We ran B3LYP-D4/C-PCM on the reaction Si(OH)₃-SiH₃ + H2O (Si-Si cleavage, aqueous, Si cluster model) (pure water, 4 explicit water molecules added, via the associative pathway) (remark: this method missed its lab check) and found that its free energy difference at 25 °C between the two points that fix the ωB97M-V barrier (upper minus lower) is 103.3 kJ mol⁻¹.

We ran B3LYP-D4/C-PCM on the aqueous cleavage of the Si-N bond of Si(OH)3-NH2 (a cluster model of silicon nitride) by water (4 further explicit waters, in pure water, associative path) (remark: this method missed its lab check; ωB97M-V's Si-N barriers are far below those from measured etch rates) and found that its free energy difference at 25 °C between the two points that fix the ωB97M-V barrier (upper minus lower) is 53.7 kJ mol⁻¹.

We ran B3LYP-D4/C-PCM on F⁻-induced Si–C bond rupture in Si(OH)₃-CH₂SiH₃ (a molecular model of SiC or SiCO) in aqueous media (4 additional explicit water molecules, 1 M etchant, associative mechanism) (remark: this method missed its lab check) and found that its free energy difference at 25 °C between the two points that fix the ωB97M-V barrier (upper minus lower) is 157.3 kJ mol⁻¹.

When aqueous-phase Ga–O bond breaking by the OH⁻ anion in gallium silicate modeled by the Ga(OH)₂(H₂O)-OSi(OH)₃ cluster (3 more waters included explicitly, 1 mol dm⁻³ etchant, proceeds by hydrolysis) is calculated with B3LYP-D4/C-PCM (remark: this method missed its lab check; the metal has fewer neighbors than in many solids, so may react far more easily than its film; the metal may hold too few waters; ωB97M-V's barriers on metals are below measured ones; forms with a further bridge, which can be much lower, were left out), the free energy difference at 25 °C between the two points that fix the ωB97M-V barrier (upper minus lower) is 65.3 kJ mol⁻¹.

We ran B3LYP-D4/C-PCM on neutral hydrolysis of the Ge–N bond of Ge(OH)₃-NH₂ (a model cluster for the oxidized germanium nitride surface) in water (pure water, 3 explicit water molecules added, via the associative pathway) (remark: this method missed its lab check) and found that its free energy difference at 25 °C between the two points that fix the ωB97M-V barrier (upper minus lower) is 36.7 kJ mol⁻¹.

When Si-Si bond scission by HF(aq) in Si(SiH₃)(SnH₃)(OH)-SiH₃ (a molecular model of SiGeSn) (3 additional explicit water molecules, 1 M etchant, associative mechanism) is calculated with B3LYP-D4/C-PCM (remark: this method missed its lab check; a structure keeps a stray imaginary mode), the free energy difference at 25 °C between the two points that fix the ωB97M-V barrier (upper minus lower) is 110.9 kJ mol⁻¹.

We ran B3LYP-D4/C-PCM on the wet-etch step in which HF in water breaks the Si-O bond of SiF₃-OGe(OH)₃ (cluster model of the oxide formed on SiGe) (3 additional explicit water molecules, 1 M etchant, associative mechanism) (remark: this method missed its lab check) and found that its free energy difference at 25 °C between the two points that fix the ωB97M-V barrier (upper minus lower) is 20.0 kJ mol⁻¹.

When the aqueous cleavage of the Sn-O bond of Sn(OH)3-OSn(OH)3 (a cluster model of SnO2) by HF2⁻ (no further explicit waters, etchant at 1 mol/L, a path on which the metal first binds the new group) is calculated with B3LYP-D4/C-PCM (remark: this method missed its lab check; the metal has fewer neighbors than in many solids, so may react far more easily than its film; the metal may hold too few waters; with so few waters the separated reactants lie too high, so the etchant seems too reactive; ωB97M-V's barriers on metals are below measured ones; forms with a further bridge, which can be much lower, were left out), the free energy difference at 25 °C between the two points that fix the ωB97M-V barrier (upper minus lower) is 90.4 kJ mol⁻¹.